{"compound": "SiMe3Cl adsorbed on Mo(110), with half a layer of O in threefold hollows (2×1)", "system": "non-dissociative adsorption, θ = 0.89 nm⁻²", "method": "rev-vdW-DF2", "remark": "at best metastable, as a reacted form is lower in r2SCAN+rVV10", "shortest Cl-Mo bond length between adsorbate and surface [angstrom]": 2.82}